Calculations on gaseous Se(SiH3) (name: (silyl)selenium) with ωB97X-D3(BJ) yield a Hirshfeld charge on Se of -0.07 e, a net Hirshfeld charge of the SiH3 fragment of 0.07 e, a Hirshfeld spin density on Se of 0.91 and a Hirshfeld spin population (N_α − N_β) of the SiH₃ moiety of 0.09.